Calculated properties

Q: What does r²SCAN+D3(BJ) give for a two-dimensional crystal of ScSbSe3 [P2_1/m, No. 11] (1-layer)?
A: The E_vac − E_CBM is 4.57 eV.